Computed values

FeFr3F6 (Fm-3m), (110)-oriented surface, film 6.8 angstroms in thickness by PBEsol -> γ_surf 0.2 J/m²
L12 TiPt3 (Pm-3m), (311) surface, 7.1 Å film by PET-MAD-S 1.6 (machine-learned potential) -> γ_surf 2.3 J/m²
AlPd3Sc2 (P-3m1), (10-10)-oriented surface, film 7.8 angstroms in thickness by HSE06 (remark: doubtful: it includes the strain energy of another functional's geometry) -> γ_surf 1.5 J/m²
NiRb2As2 (Cmcm), (100)-oriented surface, film 10.2 angstroms in thickness by PBEsol -> γ_surf 0.3 J/m²